As2TeSe6 (space group C2/m), at 300 K by r2SCAN+rVV10 → 50% quantile of the κL-weighted phonon frequency distribution for a 100 nm grain size 43 1/cm, 90% quantile of the κL-weighted phonon frequency distribution for a 100 nm grain size 115 1/cm